{"compound": "pristine TiN(100)", "system": "surface Ti atom (bonded to 5 N, and to O of the adsorbate; 0.1 Å above the adsorbate-free surface's top heavy atom) beside intact adsorbed benzaldehyde, adsorbed at a surface density of 0.86 × 10¹⁴ per cm²", "method": "r²SCAN+rVV10", "shortest Ti–N bond length [Å]": 2.10, "longest Ti–N bond length [Å]": 2.25, "surface–adsorbate Ti–O bond length [Å]": 1.95}